First-principles data

We ran DFT (PBE) on cubic ordered Zn<sub>0.25</sub>Cd<sub>0.75</sub>O (#221) and found that its density of states within about 0.4 eV of the Fermi level is 0.048 states/eV per atom, its shear modulus (Hill average) is 47.11 GPa, its Young's modulus (Hill average) is 126.4 GPa, its Poisson's ratio (Hill average) is 0.342, its longitudinal speed of sound in a polycrystal is 5.118 km/s and its transverse speed of sound in a polycrystal is 2.510 km/s.

When trigonal Ta<sub>6</sub>CN<sub>2</sub> (#149) is calculated with DFT (PBE), the density of states within about 0.4 eV of the Fermi level is 0.317 states/eV per atom.

We ran PBE+D3(BJ) on V<sub>Nb</sub><sup>×</sup> in hexagonal NbMoSe<sub>4</sub> (#187) (24-atom cell) and found that its density of states within about 0.4 eV of the Fermi level is 0.291 states/eV per atom.

When orthorhombic TiZr<sub>2</sub>NbO<sub>8</sub> (#47) is calculated with DFT (PBE) (remark: doubtful), the density of states within about 0.4 eV of the Fermi level is 0.318 states/eV per atom.

We ran DFT (r2SCAN) on As<sub>Ge</sub> (site 6 of 6) in monoclinic ordered Sn<sub>0.4</sub>Ge<sub>0.6</sub> (#8) (1 in 18) and found that its density of states within about 0.4 eV of the Fermi level is 0.122 states/eV per atom.

When cubic La<sub>3</sub>In (#225) is calculated with PBE+D3(BJ)+SOC, the density of states within about 0.4 eV of the Fermi level is 1.727 states/eV per atom.

We ran DFT (r2SCAN) on monoclinic Mo<sub>6</sub>C<sub>5</sub> (#12) and found that its density of states within about 0.4 eV of the Fermi level is 0.584 states/eV per atom.

We ran DFT (PBEsol) on W<sub>Nb</sub> in rhombohedral Hf<sub>2</sub>Ti<sub>2</sub>NbN<sub>5</sub> (#160) (1 in 4) and found that its density of states within about 0.4 eV of the Fermi level is 0.381 states/eV per atom.

We ran r²SCAN+D3(BJ) on trigonal NbWSe<sub>3</sub>Te (#156) and found that its density of states within about 0.4 eV of the Fermi level is 0.459 states/eV per atom.

When orthorhombic ordered Sn<sub>0.125</sub>Ge<sub>0.875</sub> (#38) is calculated with DFT (PBEsol), the density of states within about 0.4 eV of the Fermi level is 0.069 states/eV per atom.

We ran PBE+D3(BJ) on V<sub>Sn</sub><sup>×</sup> (site 1 of 2) in monoclinic ordered Sn<sub>0.75</sub>Ge<sub>0.25</sub>Se<sub>2</sub> (#12) (24-atom cell) and found that its density of states within about 0.4 eV of the Fermi level is 0.260 states/eV per atom.

When Nb<sub>Ta</sub> (site 3 of 3) in trigonal Hf<sub>2</sub>ZrTa<sub>3</sub>N<sub>6</sub> (#156) (16.7% Nb) is calculated with DFT (r2SCAN), the density of states within about 0.4 eV of the Fermi level is 0.292 states/eV per atom.

We ran DFT (r2SCAN) on Mn3Co2Ni7 (P2/m) and found that its density of states within about 0.4 eV of the Fermi level is 0.627 states/eV per atom, its spin polarisation near the Fermi level is -40.99 % and its largest spin moment on one atom is 3.548 μB.

We ran PW91 on trigonal Bi<sub>2</sub>Se (#164) (remark: doubtful) and found that its density of states within about 0.4 eV of the Fermi level is 0.438 states/eV per atom.

We ran DFT (PBE) on a neutral H interstitial in hexagonal Sc3In (P63/mmc) (24-atom cell) (remark: doubtful) and found that its density of states within about 0.4 eV of the Fermi level is 1.370 states/eV per atom.

When MnSb2Se4 (P-1) is calculated with r²SCAN+rVV10 (remark: not the ground state), the density of states within about 0.4 eV of the Fermi level is 0.026 states/eV per atom and the largest spin moment on one atom is 4.394 μB.

We ran PW91 on a neutral Ge vacancy (site 1 of 3) in Ge5C (I-4m2) (30-atom cell) and found that its density of states within about 0.4 eV of the Fermi level is 0.143 states/eV per atom.

We ran DFT (PBEsol) on FePtNi (P3m1) and found that its density of states within about 0.4 eV of the Fermi level is 0.965 states/eV per atom, its spin polarisation near the Fermi level is -50.07 % and its largest spin moment on one atom is 2.776 μB.

We ran DFT (PBEsol) on tetragonal YLuB<sub>4</sub>C<sub>4</sub> (#83) and found that its density of states within about 0.4 eV of the Fermi level is 0.160 states/eV per atom.

We ran DFT (r2SCAN) on V<sub>W</sub><sup>×</sup> in trigonal ordered W<sub>0.25</sub>Mo<sub>0.75</sub>N (#164) (32-atom cell) and found that its density of states within about 0.4 eV of the Fermi level is 0.368 states/eV per atom.

When Zn<sub>Al</sub> in θ-Al<sub>2</sub>Cu (#140) (1 in 16) is calculated with DFT (PBE), the density of states within about 0.4 eV of the Fermi level is 0.360 states/eV per atom.

We ran DFT (r2SCAN) on B<sub>C</sub> in trigonal Si<sub>2</sub>CGe (#156) (1 in 9) and found that its density of states within about 0.4 eV of the Fermi level is 0.147 states/eV per atom.

When In<sub>Cd</sub> in Cu3Au-type CdPt<sub>3</sub> (1 in 8) is calculated with DFT (PBE), the density of states within about 0.4 eV of the Fermi level is 0.800 states/eV per atom.

When Al substituting for Si in CoNi3Si8 (Pm-3m) (12.5% Al) is calculated with SCAN (remark: doubtful), the density of states within about 0.4 eV of the Fermi level is 0.208 states/eV per atom.